DFT results

Compound; Symmetry; Theory; Remark; Formation energy from the elements [eV per atom]; measured
defect chalcopyrite HgGa2Se4; I-4; MACE-MPA-0 (machine-learned potential); -; -0.5; -
ordered Ta₀.₅Nb₀.₅; Cmmm, #65; MACE-MPA-0 (machine-learned potential); -; 0.0; -
Hf1 S4 Sn1; C2/m, #12; GGA-PBE; doubtful: it includes the strain energy of another functional's geometry; -0.9; -
C1 Si1; C2/c, #15; PW91; doubtful: it includes the strain energy of another functional's geometry; 0.4; C1 Si1 (cubic, beta, F-43m): formation enthalpy = -65.3 kJ/mol (298.15 K)
Sr3HfMoO7; I4mm; GGA-PBE; -; -2.9; -
Al4 Ga1 N6 Y1; Cm, #8; PET-MAD-S 1.6 (machine-learned potential); -; -1.4; -
Ge2 Ta1 Ti1; Pmm2, #25; MACE-MPA-0 (machine-learned potential); -; -0.3; -
C1 Hg1 Ni3; Pm3̄m, #221; optB88-vdW; doubtful: it includes the strain energy of another functional's geometry; 0.0; -
K2TeOF4; Cmcm; GGA-PBEsol; -; -2.3; -
Al6 Cu1 Ir1 Mo1; I4mm, #107; PET-OMat-S (machine-learned potential); -; -0.2; -
S4 Se2 V3; P3̄m1, #164; rVV10; -; -0.9; -
cubic perovskite CsPbBr₃; -; DFT-LDA; doubtful: it includes the strain energy of another functional's geometry; -1.5; -